Simulation summary

1. post-perovskite magnesium metagermanate (Cmcm, no. 63), +1% biaxial strain in the (010) plane: r2SCAN lattice constant a 2.838 Å, lattice constant b 9.303 Å, lattice constant c 7.000 Å, density 5.210 g/cm³, mean distance to the nearest neighbour 1.937 Å, shortest distance from Ge to its first shell of neighbours 1.912 Å [experimental value: unstrained MgGeO3 (ilmenite, R-3): density = 4.97 g/cm³]
2. La4Zn3Ga (R-3m, no. 166): r2SCAN lattice constant a 5.310 Å, lattice constant c 26.09 Å, density 6.424 g/cm³, mean distance to the nearest neighbour 3.236 Å
3. Ti3O (R-3c, no. 167): r2SCAN lattice constant a 5.132 Å, lattice constant c 14.30 Å, density 4.877 g/cm³, mean distance to the nearest neighbour 2.065 Å
4. AlScN2 (C2/m): r2SCAN lattice constant a 15.76 Å, lattice constant b 3.033 Å, lattice constant c 5.286 Å, density 4.173 g/cm³, mean distance to the nearest neighbour 2.106 Å, β of the conventional cell 109.2 °
5. ilmenite-type ZnSiO3 (R-3): HSE06 lattice constant a 4.744 Å, lattice constant c 13.81 Å, density 5.236 g/cm³, mean distance to the nearest neighbour 1.811 Å, shortest distance from Si to its first shell of neighbours 1.770 Å, longest distance from Si to its first shell of neighbours 1.806 Å [experimental value: a = 4.746, c = 13.757 Å (ilmenite), density = 5.253 g/cm³ (ilmenite, X-ray density, powder X-ray diffraction)]
6. NaPbTeF (P4/nmm, no. 129), at 6 GPa: r2SCAN lattice constant a 4.299 Å, lattice constant c 9.497 Å, density 7.131 g/cm³, mean distance to the nearest neighbour 2.734 Å, mean distance from the Na site to its 8 nearest neighbours 2.992 Å
7. Ga3BP4 (P-4m2, no. 115): HSE06 lattice constant a 3.669 Å, lattice constant c 10.68 Å, density 3.971 g/cm³, mean distance to the nearest neighbour 2.244 Å
8. Nb6C2ON3 (Cm, no. 8), -2.4% biaxial strain in the (001) plane: r2SCAN lattice constant a 10.31 Å, lattice constant b 5.717 Å, lattice constant c 5.252 Å, density 7.791 g/cm³, mean distance to the nearest neighbour 2.075 Å, shortest distance from C to its first shell of neighbours 2.072 Å
9. β-beryllium oxide: HSE06 lattice constant a 4.597 Å, lattice constant c 2.678 Å, density 2.935 g/cm³, mean distance to the nearest neighbour 1.612 Å, mean distance from O to its 4 nearest neighbours 1.639 Å [experimental value: a = 4.75, c = 2.74 Å (β), density = 2.69 g/cm³ (β, tetragonal, theoretical density, high-temperature phase)]
10. YZr3N4 (Pm-3m, no. 221): r2SCAN lattice constant a 4.654 Å, density 6.894 g/cm³, mean distance to the nearest neighbour 2.327 Å
11. CsGeSbI6 (P312, no. 149), at 1 GPa: HSE06 lattice constant a 7.739 Å, lattice constant c 7.983 Å, density 4.367 g/cm³, mean distance to the nearest neighbour 3.067 Å, shortest distance from Sb to its first shell of neighbours 3.008 Å, longest distance from Sb to its first shell of neighbours 3.008 Å
12. Co3N (tricobalt nitride) (P6322, no. 182): PBEsol lattice constant a 4.466 Å, lattice constant c 4.276 Å, density 8.582 g/cm³, mean distance to the nearest neighbour 1.847 Å [experimental value: Co3N (hexagonal close-packed): density = 7.92 g/cm³]
13. MnCo (Pmma, no. 51): r2SCAN lattice constant a 3.891 Å, lattice constant b 2.413 Å, lattice constant c 4.287 Å, density 9.397 g/cm³, mean distance to the nearest neighbour 2.393 Å, shortest distance from Co to its first shell of neighbours 2.395 Å
14. monoclinic wolframite-type CuWO4 (P2/c): HSE06 (remark: not the ground state) lattice constant a 4.732 Å, density 7.844 g/cm³, mean distance to the nearest neighbour 1.851 Å, β of the conventional cell 95.88 ° [experimental value: CuWO4 (P-1): density = 7.5 g/cm³ (298 K)]
15. AcZn2VN4 (I-42m, no. 121), +1% uniaxial strain along [001]: r2SCAN lattice constant a 5.354 Å, lattice constant c 7.422 Å, density 7.254 g/cm³, mean distance to the nearest neighbour 1.980 Å, shortest distance from Zn to its first shell of neighbours 2.089 Å, longest distance from Zn to its first shell of neighbours 2.089 Å
16. MgHfZnGa (Pmmm, no. 47), +1.5% biaxial strain in the (010) plane: r2SCAN lattice constant a 3.949 Å, lattice constant b 4.103 Å, lattice constant c 4.360 Å, density 7.942 g/cm³, mean distance to the nearest neighbour 2.847 Å, shortest distance from Zn to its first shell of neighbours 2.847 Å
17. ZrGeO4 (zirconium germanate) (Cmmm, no. 65): r2SCAN lattice constant a 6.523 Å, lattice constant b 6.678 Å, lattice constant c 3.062 Å, density 5.673 g/cm³, mean distance to the nearest neighbour 1.936 Å, mean distance from Zr to its 6 nearest neighbours 2.082 Å
18. V3GaO8 (Cm, no. 8), -3.6% uniaxial strain along [010]: r2SCAN lattice constant a 12.23 Å, lattice constant b 3.537 Å, lattice constant c 6.531 Å, density 4.328 g/cm³, mean distance to the nearest neighbour 1.777 Å, shortest distance from O to its first shell of neighbours 1.658 Å
19. Ca3SnSe4 (P4/mmm), -1.6% biaxial strain in the (001) plane: HSE06 lattice constant a 4.150 Å, lattice constant c 12.04 Å, density 4.443 g/cm³, mean distance to the nearest neighbour 2.935 Å, shortest distance from Se to its first shell of neighbours 2.935 Å, longest distance from Se to its first shell of neighbours 3.031 Å
20. wurtzite ZnS (P63mc): r2SCAN lattice constant a 3.804 Å, lattice constant c 6.245 Å, density 4.134 g/cm³, mean distance to the nearest neighbour 2.333 Å, shortest distance from Zn to its first shell of neighbours 2.333 Å, longest distance from Zn to its first shell of neighbours 2.335 Å [experimental value: a = 3.84, c = 6.28 Å (wurtzite), density = 4.09 g/cm³ (wurtzite 2H, X-ray density)]
21. MgHg3S2Te2 (Pm, no. 6), -0.8% biaxial strain in the (001) plane: r2SCAN lattice constant a 7.132 Å, lattice constant b 4.372 Å, lattice constant c 7.618 Å, density 6.609 g/cm³, mean distance to the nearest neighbour 2.580 Å, shortest distance from Mg to its first shell of neighbours 2.429 Å
22. BaSr5Mg2Ag4 (I4/mmm): PBEsol lattice constant a 5.552 Å, lattice constant c 24.23 Å, density 4.693 g/cm³, mean distance to the nearest neighbour 3.367 Å
23. Zn3CoN (P4/mmm, no. 123), +2% uniaxial strain along [001]: r2SCAN lattice constant a 4.117 Å, lattice constant c 3.700 Å, density 7.126 g/cm³, mean distance to the nearest neighbour 2.117 Å, shortest distance from Co to its first shell of neighbours 1.850 Å, longest distance from Co to its first shell of neighbours 1.850 Å
24. IrIn2 (C2/m, no. 12), +4.5% biaxial strain in the (001) plane: r2SCAN lattice constant a 10.03 Å, lattice constant b 4.002 Å, lattice constant c 7.342 Å, density 11.15 g/cm³, mean distance to the nearest neighbour 2.726 Å, shortest distance from In to its first shell of neighbours 2.747 Å
25. BaZnSn (Cmcm, no. 63): r2SCAN lattice constant a 4.689 Å, lattice constant b 8.130 Å, lattice constant c 9.982 Å, density 5.611 g/cm³, mean distance to the nearest neighbour 3.031 Å, mean distance from Zn to its 3 nearest neighbours 2.708 Å
26. Sc2CF2 (P-3m1, no. 164): r2SCAN+D3(BJ) lattice constant a 3.295 Å, lattice constant c 6.469 Å, density 3.819 g/cm³, mean distance to the nearest neighbour 2.208 Å
27. InGa3AsSb3 (R3m, no. 160): r2SCAN lattice constant a 4.333 Å, lattice constant c 42.62 Å, density 5.494 g/cm³, mean distance to the nearest neighbour 2.608 Å, shortest distance from As to its first shell of neighbours 2.461 Å, longest distance from As to its first shell of neighbours 2.600 Å
28. Nb3V2Cr (Cmmm, no. 65): r2SCAN lattice constant a 4.282 Å, lattice constant b 13.70 Å, lattice constant c 3.145 Å, density 7.788 g/cm³, mean distance to the nearest neighbour 2.658 Å, shortest distance from Nb to its first shell of neighbours 2.657 Å
29. Te2Se (P63mc, no. 186), at 6 GPa: r2SCAN+D3(BJ) lattice constant a 3.928 Å, lattice constant c 11.93 Å, density 6.962 g/cm³, mean distance to the nearest neighbour 2.860 Å, shortest distance from Se to its first shell of neighbours 2.812 Å, longest distance from Se to its first shell of neighbours 2.812 Å
30. Al2AsSb (Pmn21, no. 31): r2SCAN lattice constant a 4.180 Å, lattice constant b 7.253 Å, lattice constant c 6.869 Å, density 3.997 g/cm³, mean distance to the nearest neighbour 2.516 Å, shortest distance from Sb to its first shell of neighbours 2.630 Å
31. Sr2MgBi2 (Cmc21, no. 36): r2SCAN lattice constant a 4.870 Å, lattice constant b 18.22 Å, lattice constant c 8.106 Å, density 5.703 g/cm³, mean distance to the nearest neighbour 3.118 Å
32. Pb3ZnSTe3 (Amm2): HSE06 lattice constant a 4.437 Å, lattice constant b 11.86 Å, lattice constant c 9.869 Å, density 7.045 g/cm³, mean distance to the nearest neighbour 2.753 Å, mean distance from Te to its nearest neighbour 2.722 Å